First-principles data

Fe3Cu4In (Pmmm), on the lattice of Fe3Rh4In; DFT-PBEsol; theoretical band gap 0.00 eV
NaI (Fm-3m), +0.5% biaxial strain in the (111) plane; PBE0; theoretical band gap 5.40 eV; vs experimental value: unstrained NaI (Fm-3m): band gap = 5.89 eV